Relaxed structures from a DFT study of interstitial Li at the Si core of the basal 90° Shockley partial in SiC (P63mc)

They can include metastable forms and reference structures, such as a clean host or a free molecule. Learned potentials proposed many of the starting structures, and made any amorphous part.

The defect in the dipole's cell (C448LiSi448, charge +1), relaxed in r2SCAN:
897
Lattice="19.5304 -20.1947 -1.4829 17.7455 20.1947 1.5496 0 0 12.3107" pbc="T T T"
C 7.011 -2.982 -0.082
Si 5.335 -2.255 -0.098
C 19.121 -17.962 -0.015
Si 20.919 -17.34 -0.022
C 15.727 -15.374 0.006
C 20.995 -15.447 -0.001
Si 17.492 -14.771 0.006
Si 22.786 -14.826 0.002
C 17.514 -12.887 0.021
C 22.819 -12.922 0.025
Si 15.745 -12.264 0.022
Si 21.047 -12.284 0.025
Si 26.391 -12.319 0.046
C 10.428 -10.418 0.025
C 15.738 -10.388 0.036
C 21.051 -10.39 0.04
Si 13.963 -9.774 0.036
Si 19.272 -9.756 0.042
Si 24.614 -9.757 0.047
C 8.646 -7.955 0.005
Si 10.418 -7.357 0.038
Si 6.934 -4.855 -0.031
Si 28.135 -4.629 0.015
C 33.733 -2.8 0.025
C 28.067 -2.694 -0.044
Si 31.984 -2.17 0.016
C 26.396 -10.401 0.05
C 13.938 -7.897 0.052
C 19.244 -7.862 0.058
C 24.602 -7.843 0.058
C 29.966 -7.822 0.052
Si 15.692 -7.255 0.06
Si 21.014 -7.233 0.061
Si 26.381 -7.199 0.058
C 10.409 -5.509 0.062
C 15.639 -5.373 0.082
C 20.958 -5.341 0.077
C 26.351 -5.284 0.063
C 31.79 -5.281 0.051
Si 12.135 -4.818 0.083
Si 17.386 -4.726 0.083
Si 22.723 -4.7 0.079
C 12.081 -2.933 0.13
C 17.272 -2.833 0.103
C 22.607 -2.804 0.1
Si 15.476 -2.217 0.117
Si 20.779 -2.188 0.101
Si 26.141 -2.111 0.063
C 15.254 -0.332 0.144
C 20.57 -0.304 0.118
Si 18.763 0.323 0.116
Si 23.984 0.359 0.13
Si 10.318 -2.408 0.156
C 25.73 -0.256 0.163
Si 13.426 0.28 0.194
Li 30.226 -0.763 0.373
C 9.897 -0.574 0.453
C 8.31 -0.56 1.104
Si 7.89 -2.393 1.444
C 2.936 -0.318 1.424
C 28.415 -0.239 1.388
Si 4.765 0.292 1.373
C 4.946 2.183 1.437
Si 6.785 2.767 1.442
Si 18.281 -17.316 1.532
C 23.665 -15.471 1.537
C 18.349 -15.427 1.543
Si 20.128 -14.804 1.544
Si 14.857 -14.746 1.547
Si 7.765 -7.353 1.538
C 7.778 -5.497 1.522
C 4.438 -2.877 1.453
Si 2.716 -2.213 1.46
C 34.899 -0.279 1.525
Si 36.705 0.343 1.521
C 31.678 2.42 1.543
Si 28.187 2.999 1.526
Si 33.434 2.955 1.544
C 6.826 4.675 1.497
C 28.189 4.849 1.546
Si 10.428 10.437 1.544
C 15.797 12.315 1.536
C 21.099 12.281 1.536
Si 17.584 12.933 1.532
Si 22.871 12.884 1.536
Si 12.231 12.988 1.541
C 17.641 14.828 1.514
C 22.907 14.761 1.514
Si 14.091 15.488 1.52
Si 19.435 15.452 1.507
C 19.553 17.35 1.479
Si 17.813 18 1.486
C 14.866 -12.874 1.56
C 20.16 -12.907 1.562
C 25.491 -12.947 1.578
Si 13.095 -12.264 1.559
Si 18.393 -12.271 1.564
Si 23.715 -12.298 1.57
C 13.088 -10.401 1.571
C 18.39 -10.386 1.579
C 23.722 -10.395 1.583
Si 11.312 -9.805 1.567
Si 16.614 -9.758 1.58
Si 21.939 -9.757 1.583
Si 27.288 -9.755 1.592
C 11.299 -7.945 1.577
C 16.584 -7.871 1.596
C 21.919 -7.854 1.597
C 27.286 -7.826 1.596
Si 13.05 -7.296 1.593
Si 18.347 -7.241 1.6
Si 23.695 -7.22 1.6
Si 29.069 -7.179 1.589
C 13.015 -5.423 1.618
C 18.288 -5.354 1.618
C 23.65 -5.319 1.614
C 29.059 -5.236 1.578
Si 9.54 -4.919 1.602
Si 14.747 -4.75 1.625
Si 20.044 -4.715 1.62
Si 25.426 -4.666 1.616
Si 30.865 -4.607 1.575
C 19.926 -2.822 1.638
C 25.334 -2.759 1.644
C 30.87 -2.612 1.552
Si 18.118 -2.201 1.643
Si 23.468 -2.166 1.644
Si 34.679 -2.172 1.557
Si 28.814 -2.12 1.566
C 10.513 2.085 1.648
C 15.939 2.203 1.643
C 21.253 2.226 1.628
C 26.486 2.29 1.591
Si 12.306 2.77 1.644
Si 17.701 2.838 1.629
Si 22.991 2.871 1.622
C 12.24 4.674 1.602
C 17.617 4.727 1.602
C 22.927 4.754 1.597
Si 8.632 5.286 1.562
Si 14.022 5.333 1.599
Si 19.381 5.364 1.596
Si 24.67 5.419 1.587
Si 29.954 5.459 1.552
C 8.639 7.219 1.555
C 13.993 7.243 1.576
C 19.341 7.257 1.576
C 24.647 7.29 1.574
C 29.957 7.323 1.566
Si 12.205 7.866 1.569
Si 17.559 7.881 1.574
Si 22.872 7.889 1.573
Si 28.181 7.921 1.566
C 12.205 9.782 1.552
C 17.55 9.773 1.556
C 22.858 9.761 1.56
Si 15.776 10.41 1.552
Si 21.09 10.394 1.554
Si 26.397 10.377 1.564
C 9.556 -3.089 1.667
C 14.647 -2.858 1.655
Si 12.864 -2.259 1.678
C 17.917 -0.316 1.657
C 23.22 -0.287 1.689
Si 16.103 0.31 1.674
Si 21.415 0.335 1.663
Si 26.635 0.396 1.654
Si 31.569 0.592 1.7
C 12.576 -0.376 1.76
Si 10.705 0.185 1.892
Si 29.421 0.581 2.722
Si 7.495 0.206 2.752
C 5.622 -0.361 2.884
Si 6.934 -4.855 3.047
C 7.011 -2.981 2.996
Si 5.334 -2.255 2.98
Si 2.085 0.323 2.974
C 7.69 2.104 2.971
C 2.253 2.215 2.995
C 29.065 2.385 3.032
Si 4.067 2.827 2.985
Si 5.937 5.331 3.038
Si 22.07 15.42 3.045
C 16.896 17.368 3.031
C 19.127 -17.963 3.069
Si 20.921 -17.34 3.06
C 15.706 -15.41 3.081
C 20.996 -15.448 3.079
Si 17.48 -14.789 3.084
Si 22.787 -14.826 3.082
C 17.507 -12.899 3.099
C 22.82 -12.922 3.104
Si 15.744 -12.264 3.102
Si 21.048 -12.284 3.104
Si 26.391 -12.318 3.124
C 10.428 -10.417 3.102
C 15.738 -10.389 3.116
C 21.052 -10.39 3.12
C 26.397 -10.4 3.129
Si 13.963 -9.774 3.114
Si 19.272 -9.756 3.122
Si 24.614 -9.756 3.125
C 8.646 -7.954 3.083
C 13.938 -7.898 3.13
C 19.245 -7.862 3.137
C 24.604 -7.842 3.137
C 29.967 -7.823 3.128
Si 10.418 -7.357 3.116
Si 15.692 -7.256 3.138
Si 21.015 -7.233 3.139
Si 26.384 -7.198 3.139
C 10.409 -5.509 3.14
C 31.792 -5.283 3.098
Si 28.146 -4.631 3.141
C 33.723 -2.799 3.082
Si 31.959 -2.105 3.089
C 32.388 -0.241 3.116
Si 34.132 0.368 3.093
C 34.248 2.262 3.081
Si 9.548 2.692 3.14
Si 25.608 2.924 3.134
Si 30.812 3.017 3.083
C 9.532 4.627 3.119
C 14.937 4.712 3.143
C 20.279 4.735 3.138
C 25.566 4.796 3.112
C 30.831 4.862 3.098
Si 11.323 5.297 3.131
Si 16.71 5.355 3.137
Si 22.034 5.377 3.131
Si 27.311 5.456 3.09
C 11.313 7.222 3.11
C 16.672 7.254 3.116
C 21.998 7.262 3.114
C 27.3 7.317 3.101
Si 9.532 7.864 3.095
Si 14.885 7.876 3.112
Si 20.221 7.882 3.112
Si 25.524 7.906 3.107
C 9.536 9.789 3.083
C 14.88 9.778 3.094
C 20.208 9.766 3.096
C 25.512 9.767 3.103
Si 13.103 10.421 3.088
Si 18.439 10.404 3.092
Si 23.739 10.381 3.096
C 13.121 12.34 3.074
C 18.456 12.301 3.073
C 23.738 12.255 3.08
Si 14.918 12.949 3.071
Si 20.234 12.917 3.071
C 14.97 14.848 3.056
C 20.288 14.807 3.05
Si 16.778 15.468 3.051
C 15.639 -5.373 3.16
C 20.959 -5.342 3.155
C 26.358 -5.283 3.151
Si 12.135 -4.818 3.161
Si 17.385 -4.726 3.161
Si 22.725 -4.7 3.159
C 12.081 -2.933 3.207
C 17.271 -2.835 3.181
C 22.609 -2.806 3.181
C 28.086 -2.696 3.163
Si 10.318 -2.408 3.234
Si 15.476 -2.218 3.195
Si 20.782 -2.191 3.179
Si 26.202 -2.111 3.206
C 15.252 -0.332 3.222
C 20.576 -0.308 3.195
Si 18.767 0.323 3.192
Si 24.1 0.368 3.215
C 13.246 2.172 3.195
C 18.608 2.215 3.17
C 23.892 2.249 3.157
Si 15.02 2.82 3.177
Si 20.36 2.85 3.162
C 25.98 -0.228 3.279
Si 13.426 0.28 3.271
C 9.896 -0.575 3.531
C 8.309 -0.56 4.182
C 29.727 -0.217 4.394
C 4.438 -2.877 4.531
Si 7.889 -2.393 4.522
Si 2.716 -2.214 4.539
C 2.936 -0.318 4.505
Si 4.765 0.292 4.452
C 4.946 2.183 4.516
Si 6.785 2.767 4.52
C 18.018 19.896 4.544
Si 18.265 -17.325 4.607
C 23.665 -15.472 4.616
C 18.34 -15.435 4.62
Si 14.845 -14.766 4.622
Si 20.122 -14.808 4.621
C 14.862 -12.887 4.636
C 20.156 -12.91 4.639
Si 13.096 -12.265 4.638
Si 18.389 -12.277 4.642
Si 23.716 -12.298 4.648
C 13.089 -10.402 4.65
Si 11.312 -9.806 4.644
Si 7.765 -7.353 4.616
C 7.777 -5.497 4.6
C 31.004 -2.76 4.631
Si 34.677 -2.177 4.626
Si 29.221 -2.066 4.591
C 34.935 -0.285 4.631
Si 36.722 0.339 4.616
Si 31.503 0.394 4.602
C 31.618 2.292 4.607
Si 33.393 2.9 4.619
Si 28.197 3.002 4.594
C 6.826 4.675 4.575
C 28.197 4.854 4.616
Si 8.632 5.286 4.639
Si 29.957 5.468 4.636
C 8.639 7.219 4.633
C 24.65 7.285 4.645
C 29.957 7.33 4.648
Si 12.206 7.866 4.646
Si 22.873 7.887 4.648
Si 28.182 7.922 4.643
C 12.206 9.782 4.628
C 17.55 9.773 4.634
C 22.859 9.76 4.637
Si 10.428 10.437 4.621
Si 15.776 10.41 4.629
Si 21.09 10.394 4.632
Si 26.397 10.378 4.641
C 15.797 12.315 4.612
C 21.099 12.281 4.613
Si 17.584 12.932 4.609
Si 22.871 12.884 4.614
Si 12.231 12.989 4.602
C 17.642 14.826 4.591
C 22.907 14.761 4.592
Si 14.091 15.497 4.588
Si 19.436 15.452 4.585
C 19.556 17.349 4.557
Si 17.817 17.999 4.564
C 25.492 -12.947 4.656
C 18.389 -10.39 4.657
C 23.724 -10.393 4.662
Si 16.614 -9.759 4.658
Si 21.94 -9.757 4.662
Si 27.289 -9.754 4.671
C 11.299 -7.946 4.655
C 16.584 -7.872 4.674
C 21.921 -7.853 4.676
C 27.291 -7.825 4.675
Si 13.05 -7.296 4.671
Si 18.347 -7.241 4.678
Si 23.698 -7.218 4.678
Si 29.076 -7.184 4.672
C 13.014 -5.424 4.696
C 18.287 -5.355 4.696
C 23.652 -5.318 4.693
C 29.09 -5.253 4.664
Si 9.54 -4.919 4.68
Si 14.747 -4.75 4.703
Si 20.044 -4.716 4.698
Si 25.427 -4.66 4.698
Si 30.922 -4.66 4.653
C 9.556 -3.089 4.744
C 14.647 -2.858 4.732
C 19.925 -2.824 4.714
C 25.328 -2.756 4.73
Si 18.117 -2.202 4.72
Si 23.475 -2.167 4.722
C 17.916 -0.317 4.731
C 23.26 -0.285 4.742
Si 16.103 0.31 4.75
Si 21.434 0.336 4.723
C 10.512 2.085 4.726
C 15.939 2.203 4.719
C 21.261 2.226 4.7
C 26.462 2.37 4.688
Si 12.305 2.77 4.722
Si 17.701 2.838 4.705
Si 23.001 2.869 4.694
C 12.239 4.674 4.679
C 17.616 4.727 4.679
C 22.93 4.752 4.669
Si 14.022 5.333 4.676
Si 19.381 5.365 4.672
Si 24.676 5.412 4.652
C 13.993 7.243 4.654
C 19.34 7.257 4.653
Si 17.559 7.881 4.651
Si 12.864 -2.259 4.755
C 12.575 -0.376 4.837
Si 26.685 0.529 4.906
Si 10.705 0.185 4.969
Si 7.495 0.206 5.83
Si 28.869 0.542 5.868
C 5.622 -0.361 5.962
C 7.69 2.104 6.049
C 19.114 -17.967 6.144
Si 20.914 -17.343 6.136
Si 6.933 -4.855 6.125
C 7.011 -2.982 6.074
Si 5.334 -2.255 6.058
C 32.278 -0.262 6.143
Si 2.088 0.322 6.058
C 2.254 2.214 6.076
C 29.035 2.386 6.12
Si 4.067 2.826 6.064
Si 30.787 2.954 6.147
Si 5.937 5.331 6.116
C 13.12 12.342 6.145
Si 14.916 12.95 6.146
Si 20.234 12.917 6.148
C 14.968 14.849 6.128
C 20.287 14.806 6.128
Si 22.07 15.42 6.123
Si 16.777 15.467 6.126
C 16.897 17.364 6.105
C 20.992 -15.45 6.156
C 15.697 -15.419 6.158
Si 17.472 -14.795 6.161
Si 22.784 -14.827 6.159
C 17.503 -12.904 6.177
C 22.818 -12.923 6.181
Si 15.741 -12.27 6.178
Si 21.046 -12.286 6.181
Si 26.391 -12.318 6.202
C 10.429 -10.419 6.179
C 15.736 -10.393 6.193
C 21.051 -10.391 6.197
C 26.398 -10.4 6.206
Si 13.963 -9.775 6.192
Si 19.272 -9.758 6.198
Si 24.618 -9.752 6.203
C 8.646 -7.956 6.16
C 13.938 -7.898 6.208
C 19.245 -7.863 6.214
C 24.611 -7.834 6.214
C 29.971 -7.83 6.209
Si 10.417 -7.358 6.193
Si 15.692 -7.256 6.215
Si 21.015 -7.233 6.217
Si 26.394 -7.186 6.215
C 10.409 -5.51 6.217
C 15.638 -5.373 6.237
C 20.958 -5.341 6.232
C 26.377 -5.261 6.224
C 31.809 -5.315 6.192
Si 12.135 -4.818 6.239
Si 17.384 -4.726 6.238
Si 22.724 -4.699 6.235
Si 28.174 -4.584 6.191
C 33.739 -2.807 6.168
C 28.172 -2.6 6.158
Si 31.975 -2.149 6.165
Si 34.072 0.357 6.153
C 18.608 2.215 6.244
C 34.225 2.247 6.158
C 23.879 2.253 6.239
Si 9.549 2.692 6.218
Si 20.36 2.85 6.235
Si 25.585 2.959 6.221
C 9.532 4.627 6.196
C 14.937 4.712 6.22
C 20.28 4.735 6.213
C 25.556 4.819 6.196
C 30.824 4.824 6.166
Si 11.324 5.297 6.209
Si 16.711 5.355 6.214
Si 22.035 5.378 6.205
Si 27.31 5.456 6.164
C 11.313 7.222 6.187
C 16.672 7.254 6.193
C 21.999 7.263 6.189
C 27.3 7.317 6.177
Si 9.533 7.864 6.172
Si 14.885 7.876 6.19
Si 20.222 7.882 6.189
Si 25.523 7.905 6.182
C 9.537 9.788 6.16
C 14.88 9.778 6.171
C 20.208 9.766 6.173
C 25.512 9.766 6.18
Si 13.103 10.422 6.163
Si 18.438 10.404 6.169
Si 23.738 10.381 6.173
C 18.456 12.3 6.151
C 23.738 12.255 6.157
C 12.081 -2.933 6.285
C 17.269 -2.834 6.257
C 22.607 -2.804 6.253
Si 10.318 -2.408 6.312
Si 15.475 -2.217 6.272
Si 20.781 -2.19 6.252
Si 26.218 -2.082 6.262
C 15.252 -0.332 6.298
C 20.58 -0.306 6.257
Si 13.425 0.28 6.348
Si 18.768 0.323 6.262
Si 24.059 0.365 6.306
C 13.246 2.172 6.273
Si 15.02 2.82 6.254
C 25.861 -0.225 6.394
C 9.897 -0.574 6.609
C 8.31 -0.56 7.26
C 29.626 -0.196 7.486
Si 4.766 0.292 7.532
C 4.437 -2.877 7.609
Si 7.89 -2.393 7.599
Si 2.715 -2.214 7.617
C 2.937 -0.319 7.587
Si 31.415 0.394 7.636
C 4.946 2.182 7.594
Si 6.785 2.766 7.598
C 19.555 17.348 7.635
Si 17.815 17.998 7.643
C 18.026 19.893 7.635
Si 18.255 -17.327 7.683
C 23.664 -15.472 7.693
C 18.335 -15.437 7.697
Si 14.84 -14.771 7.699
Si 20.119 -14.81 7.697
C 14.86 -12.891 7.714
C 20.154 -12.912 7.716
C 25.491 -12.948 7.733
Si 13.094 -12.268 7.713
Si 18.387 -12.279 7.718
Si 23.716 -12.297 7.724
C 13.088 -10.404 7.727
C 18.388 -10.392 7.733
C 23.724 -10.392 7.738
Si 11.312 -9.807 7.722
Si 16.613 -9.761 7.734
Si 21.941 -9.756 7.738
Si 27.29 -9.753 7.747
C 11.299 -7.947 7.732
Si 7.765 -7.353 7.694
Si 13.05 -7.296 7.748
Si 29.075 -7.179 7.743
C 7.778 -5.498 7.678
C 29.087 -5.239 7.732
Si 30.919 -4.662 7.728
C 30.995 -2.758 7.708
Si 34.671 -2.181 7.705
Si 29.206 -2.054 7.661
C 34.888 -0.287 7.698
Si 36.696 0.338 7.689
C 31.597 2.279 7.683
Si 33.373 2.891 7.694
Si 28.177 3.009 7.677
C 6.826 4.675 7.653
C 22.925 4.757 7.746
C 28.189 4.857 7.698
Si 8.632 5.286 7.717
Si 19.382 5.365 7.749
Si 24.665 5.43 7.731
Si 29.955 5.454 7.706
C 8.639 7.219 7.71
C 13.994 7.242 7.731
C 19.341 7.257 7.731
C 24.645 7.297 7.723
C 29.958 7.32 7.722
Si 12.207 7.865 7.724
Si 17.56 7.881 7.729
Si 22.87 7.892 7.726
Si 28.182 7.92 7.719
C 12.208 9.782 7.706
C 17.55 9.773 7.711
C 22.856 9.763 7.714
Si 10.43 10.434 7.7
Si 15.776 10.41 7.707
Si 21.089 10.395 7.71
Si 26.396 10.376 7.719
C 15.796 12.315 7.689
C 21.098 12.282 7.691
Si 17.583 12.933 7.687
Si 22.87 12.884 7.692
Si 12.239 12.975 7.688
C 17.64 14.827 7.669
C 22.907 14.761 7.67
Si 14.098 15.487 7.669
Si 19.435 15.451 7.662
C 16.584 -7.873 7.751
C 21.922 -7.853 7.752
C 27.292 -7.824 7.751
Si 18.346 -7.241 7.755
Si 23.699 -7.215 7.755
C 13.015 -5.424 7.773
C 18.286 -5.354 7.773
C 23.655 -5.315 7.768
Si 9.54 -4.919 7.758
Si 14.747 -4.75 7.78
Si 20.042 -4.715 7.774
Si 25.432 -4.655 7.768
C 9.556 -3.089 7.822
C 14.647 -2.858 7.81
C 19.922 -2.822 7.788
C 25.337 -2.755 7.789
Si 12.864 -2.259 7.833
Si 18.115 -2.201 7.795
Si 23.468 -2.164 7.791
C 17.916 -0.315 7.804
C 23.204 -0.285 7.82
Si 16.103 0.311 7.825
Si 21.406 0.337 7.801
C 10.513 2.085 7.804
C 15.939 2.204 7.796
C 21.248 2.228 7.777
C 26.439 2.38 7.769
Si 12.306 2.77 7.8
Si 17.701 2.838 7.781
Si 22.985 2.875 7.769
C 12.24 4.674 7.757
C 17.617 4.727 7.756
Si 14.023 5.333 7.754
C 12.576 -0.376 7.915
Si 10.706 0.185 8.047
Si 26.614 0.535 7.991
Si 7.497 0.205 8.907
C 5.624 -0.362 9.04
Si 28.815 0.534 8.992
Si 5.335 -2.255 9.135
Si 2.079 0.322 9.134
C 7.691 2.104 9.127
Si 4.065 2.825 9.141
C 19.112 -17.965 9.218
Si 20.913 -17.343 9.211
C 20.992 -15.45 9.232
C 15.696 -15.417 9.237
Si 17.473 -14.793 9.239
Si 22.785 -14.827 9.235
C 8.646 -7.955 9.238
Si 6.934 -4.855 9.202
C 7.011 -2.982 9.152
C 33.726 -2.804 9.25
C 28.148 -2.611 9.224
Si 31.957 -2.147 9.238
C 32.215 -0.256 9.208
Si 34.03 0.359 9.223
C 2.249 2.213 9.152
C 34.211 2.246 9.233
C 29.014 2.38 9.209
Si 30.772 2.949 9.222
C 30.817 4.817 9.243
Si 5.937 5.33 9.193
Si 27.303 5.465 9.241
Si 9.533 7.863 9.25
C 9.536 9.786 9.238
C 14.882 9.776 9.249
Si 13.105 10.418 9.244
Si 18.438 10.404 9.247
C 13.124 12.332 9.23
C 18.454 12.301 9.23
C 23.738 12.255 9.235
Si 14.918 12.947 9.227
Si 20.233 12.917 9.227
C 14.971 14.846 9.212
C 20.286 14.807 9.206
Si 22.07 15.42 9.201
Si 16.777 15.467 9.206
C 16.894 17.366 9.187
C 17.503 -12.902 9.255
C 22.818 -12.923 9.258
Si 15.74 -12.269 9.255
Si 21.046 -12.285 9.257
Si 26.391 -12.318 9.279
C 10.428 -10.419 9.258
C 15.736 -10.392 9.269
C 21.051 -10.391 9.272
C 26.398 -10.4 9.283
Si 13.962 -9.775 9.269
Si 19.272 -9.757 9.274
Si 24.617 -9.754 9.28
C 13.938 -7.898 9.285
C 19.245 -7.862 9.29
C 24.608 -7.836 9.291
C 29.97 -7.829 9.283
Si 10.418 -7.358 9.271
Si 15.692 -7.255 9.292
Si 21.014 -7.233 9.293
Si 26.391 -7.189 9.291
C 10.409 -5.509 9.295
C 15.639 -5.373 9.314
C 20.956 -5.342 9.308
C 26.371 -5.267 9.298
C 31.805 -5.313 9.271
Si 12.135 -4.818 9.316
Si 17.385 -4.726 9.316
Si 22.721 -4.7 9.309
Si 28.164 -4.594 9.262
C 17.271 -2.833 9.335
C 22.598 -2.806 9.323
Si 15.476 -2.217 9.35
Si 20.774 -2.188 9.327
Si 26.189 -2.091 9.33
C 20.559 -0.304 9.337
Si 18.759 0.324 9.341
C 18.604 2.216 9.323
C 23.858 2.258 9.313
Si 9.549 2.692 9.295
Si 15.021 2.819 9.332
Si 20.355 2.851 9.314
Si 25.555 2.983 9.291
C 9.532 4.627 9.274
C 14.938 4.712 9.298
C 20.278 4.737 9.292
C 25.546 4.836 9.27
Si 11.324 5.297 9.287
Si 16.712 5.354 9.292
Si 22.033 5.38 9.285
C 11.314 7.222 9.265
C 16.673 7.254 9.271
C 21.999 7.264 9.268
C 27.298 7.323 9.255
Si 14.887 7.874 9.267
Si 20.221 7.882 9.267
Si 25.521 7.907 9.262
C 20.207 9.766 9.251
C 25.511 9.767 9.259
Si 23.737 10.382 9.251
C 12.081 -2.933 9.363
Si 10.319 -2.408 9.389
C 15.254 -0.332 9.376
C 25.784 -0.236 9.447
Si 13.427 0.28 9.426
Si 24 0.365 9.371
C 13.247 2.172 9.35
C 9.897 -0.575 9.687
C 8.311 -0.56 10.338
C 29.585 -0.219 10.645
Si 4.766 0.292 10.607
C 4.437 -2.877 10.687
Si 7.89 -2.393 10.677
Si 2.716 -2.214 10.694
Si 29.16 -2.103 10.732
C 2.937 -0.319 10.659
Si 31.394 0.417 10.724
C 4.946 2.183 10.67
Si 6.785 2.766 10.675
Si 28.156 3.031 10.747
C 6.826 4.675 10.73
C 17.639 14.828 10.749
C 22.907 14.761 10.748
Si 14.093 15.488 10.748
Si 19.434 15.452 10.741
C 19.552 17.35 10.714
Si 17.81 17.998 10.721
C 18.005 19.894 10.71
Si 18.267 -17.322 10.759
C 23.664 -15.472 10.77
C 18.341 -15.432 10.774
Si 14.844 -14.762 10.778
Si 20.123 -14.807 10.774
C 14.86 -12.885 10.792
C 20.157 -12.909 10.793
C 25.491 -12.947 10.811
Si 13.094 -12.266 10.791
Si 18.392 -12.272 10.794
Si 23.715 -12.298 10.801
C 13.088 -10.403 10.804
C 18.39 -10.387 10.809
C 23.723 -10.393 10.814
Si 11.312 -9.806 10.8
Si 16.614 -9.759 10.811
Si 21.939 -9.758 10.815
Si 27.288 -9.755 10.825
C 11.299 -7.946 10.81
C 16.584 -7.871 10.828
C 21.918 -7.855 10.829
C 27.289 -7.826 10.828
Si 7.765 -7.353 10.771
Si 13.05 -7.296 10.826
Si 18.347 -7.24 10.832
Si 23.694 -7.221 10.832
Si 29.073 -7.185 10.817
C 7.778 -5.497 10.756
C 23.645 -5.323 10.844
C 29.081 -5.252 10.803
Si 9.54 -4.919 10.835
Si 25.418 -4.669 10.839
Si 30.911 -4.664 10.805
C 25.3 -2.774 10.846
C 30.982 -2.755 10.791
Si 34.664 -2.176 10.78
C 34.851 -0.281 10.777
Si 36.681 0.341 10.766
C 31.593 2.285 10.763
C 26.404 2.414 10.825
Si 33.374 2.895 10.772
C 12.24 4.674 10.835
C 17.617 4.727 10.835
C 22.924 4.757 10.828
C 28.182 4.87 10.775
Si 8.632 5.286 10.795
Si 14.023 5.333 10.832
Si 19.381 5.365 10.829
Si 24.668 5.423 10.819
Si 29.953 5.457 10.783
C 8.639 7.219 10.788
C 13.994 7.242 10.809
C 19.341 7.257 10.809
C 24.647 7.292 10.807
C 29.957 7.322 10.799
Si 12.207 7.865 10.802
Si 17.56 7.88 10.807
Si 22.871 7.89 10.806
Si 28.181 7.92 10.798
C 12.207 9.782 10.786
C 17.55 9.773 10.79
C 22.857 9.762 10.793
Si 10.429 10.434 10.776
Si 15.776 10.41 10.786
Si 21.089 10.394 10.787
Si 26.396 10.377 10.797
C 15.796 12.315 10.77
C 21.098 12.281 10.769
Si 17.583 12.933 10.766
Si 22.871 12.884 10.769
Si 12.237 12.974 10.766
C 13.015 -5.423 10.851
C 18.288 -5.354 10.851
Si 14.747 -4.75 10.858
Si 20.044 -4.714 10.852
C 9.556 -3.089 10.9
C 14.648 -2.858 10.888
C 19.926 -2.821 10.869
Si 12.864 -2.259 10.911
Si 18.117 -2.2 10.875
Si 23.447 -2.164 10.862
C 17.917 -0.314 10.887
C 23.17 -0.286 10.896
Si 16.103 0.311 10.906
Si 21.388 0.336 10.88
C 10.513 2.085 10.881
C 15.939 2.204 10.875
C 21.244 2.228 10.858
Si 12.306 2.77 10.877
Si 17.701 2.838 10.861
Si 22.982 2.876 10.853
C 12.577 -0.376 10.993
Si 26.489 0.561 10.988
Si 10.706 0.185 11.125
Si 7.496 0.206 11.984
Si 28.564 0.615 11.965
C 5.623 -0.361 12.116
Si 2.083 0.323 12.205
C 7.69 2.104 12.204
C 2.251 2.214 12.227
Si 4.066 2.826 12.217
C 32.157 -0.222 12.346
Si 34.025 0.377 12.322
C 34.222 2.259 12.311
C 29.014 2.384 12.275
Si 30.784 2.956 12.302
C 30.817 4.823 12.32
Si 5.937 5.331 12.27
Si 27.305 5.458 12.329
C 11.313 7.222 12.343
C 16.672 7.254 12.349
C 21.998 7.263 12.348
C 27.299 7.318 12.336
Si 9.533 7.863 12.328
Si 14.885 7.875 12.345
Si 20.221 7.882 12.346
Si 25.522 7.907 12.343
C 9.536 9.788 12.316
C 14.88 9.778 12.327
C 20.208 9.766 12.329
C 25.512 9.767 12.337
Si 13.102 10.422 12.324
Si 18.438 10.404 12.325
Si 23.738 10.382 12.329
C 13.119 12.342 12.313
C 18.456 12.301 12.307
C 23.738 12.255 12.313
Si 14.916 12.949 12.306
Si 20.234 12.917 12.304
C 14.966 14.85 12.293
C 20.287 14.807 12.284
Si 22.07 15.42 12.278
Si 16.774 15.469 12.285
C 16.886 17.371 12.266
C 13.247 2.172 12.429
C 18.605 2.215 12.404
C 23.864 2.253 12.396
Si 9.549 2.692 12.373
Si 15.02 2.82 12.41
Si 20.356 2.85 12.396
Si 25.575 2.951 12.386
C 9.532 4.627 12.351
C 14.938 4.712 12.376
C 20.279 4.736 12.372
C 25.554 4.814 12.364
Si 11.324 5.297 12.364
Si 16.711 5.355 12.37
Si 22.033 5.378 12.366
C 18.013 19.895 13.775
